Calculated properties

When CoIn2Li4Zn [R3m] (+1.6% biaxial strain in the (10-10) plane, other dimensions held) is calculated with CHGNet 0.3.0 (machine-learned potential), the energy relative to the unstrained structure is 2.679 meV atom⁻¹ and the direction-averaged in-plane stress σip (positive for tension) is 1.593 GPa.
We ran DFT-PBEsol on BaO6SrZr2 [Pmm2] (-0.5% uniaxial strain along [010]) and found that its energy relative to the unstrained structure is 0.361 meV atom⁻¹ and its uniaxial stress (+ tensile, − compressive) is -1.376 GPa.